{"compound": "wurtzite ZnO", "space_group": "P63mc", "system": "Ag on Zn's site next to Si on Zn's site, charge +2, spin 1/2, about C1 symmetry, nucleus: Zn with 4 O at 1.94 to 2.13 Å, 3.39 Å from the atom with the most spin", "method": "DD-PBE0 on HSE06 geometries", "remark": "the isotropic part lacks core polarization", "isotropic ⁶⁷Zn hyperfine coupling a [MHz]": -7.68, "axial ⁶⁷Zn hyperfine coupling b (A∥ = a + 2b) [MHz]": -0.93}